Calculated properties

When Nb₂TiBa₂Cs₂O₁₀ in No. 63 is calculated with r2SCAN meta-GGA, the rigidity modulus is 33 GPa and the elastic modulus is 84 GPa. When NH₄TlGe₂Cl₆ in No. 7 is calculated with r2SCAN+rVV10, the rigidity modulus is 4 GPa and the elastic modulus is 11 GPa.